Computed values

formula	case	theory	mean length of the bonds between the sulfur adatom and neighbouring substrate atoms [Å]	mean length of the bonds between sulfur in the uppermost layer and neighbouring host atoms [Å]
clean Si(001)-(2×1) under −3.0% biaxial strain	reaction S (adatom) + Si (top layer) → S (top layer) + Si (adatom) (incorporation of an adatom), 2.22 nm² cell	r2SCAN+rVV10	2.17	2.30